First-principles data

Q: What does EAM (force field) give for PtNiCuAl₂ (No. 156)?
A: The shear modulus (Hill average) is 35.44 GPa, the Young's modulus (Hill average) is 95.89 GPa, the elastic constant C11 is 160.6 GPa, the elastic constant C12 is 101.1 GPa, the elastic constant C13 is 77.12 GPa and the elastic constant C33 is 151.4 GPa.

Q: What does PBE0@PBE give for a Sn substitutional on Bi (site 3 of 3) in Bi₃AlO₆ (No. 146) (1 in 9) (remark: doubtful)?
A: The computed widest gap near the Fermi level is 1.698 eV.

Task: estimate the r2SCAN result for a neutral Nb antisite on the Al site in A15 triniobium aluminide (No. 223) (32-atom cell, Al-rich).
Answer: formation energy 0.70 eV

Task: estimate the PBEsol result for Mg6SeSTe4 (C2/m).
Answer: lattice constant a 7.001 Å, lattice constant b 12.18 Å and lattice constant c 6.998 Å

Task: estimate the PBEsol result for Ga₂B₄N₃P₃ (No. 8).
Answer: mean distance from Ga to its nearest neighbour 1.885 Å

Q: What does PW91 give for neutral interstitial H in ordered Zn₂Sn₀.₅Si₀.₅O₄ (No. 82) (28-atom cell, from the pure elements) (remark: doubtful: it includes the strain energy of another functional's geometry)?
A: The formation energy is 0.74 eV.

Task: estimate the PBE+D3(BJ) result for a sheet of 4H-tin(IV) sulfide (No. 186) (4 layers) (remark: doubtful).
Answer: ionization energy 6.60 eV
Measurements on SnS2 (P-3m1) find an ionisation energy of 6.44 eV (single crystal, 300 K, slight surface contamination, possible band bending, XPS).

Task: estimate the PBEsol result for NbW₂(0 0 1) surface (No. 139) (4.8 Å film).
Answer: computed band gap 0.00 eV

Task: estimate the PBE result for the (10-11) surface of hcp Fe (P63/mmc) (7.5 Å film) (remark: doubtful).
Answer: mean distance to the nearest neighbour 2.336 Å, distance between the film's outermost nuclei 5.737 Å and shortest distance between two atoms 2.294 Å

Task: estimate the LDA result for ScGaYAlN₄ (No. 6).
Answer: electron effective mass 0.33 electron masses

Task: estimate the r2SCAN+D3(BJ) result for a sheet of WMoSe3Te (C2/m) (1 layer).
Answer: hole mass (harmonic mean over directions) 0.540 m_e

Q: What does PBEsol give for a Ge substitutional on B in boron thiophosphate (No. 82) (1 in 5)?
A: The substitution energy is 1.67 eV.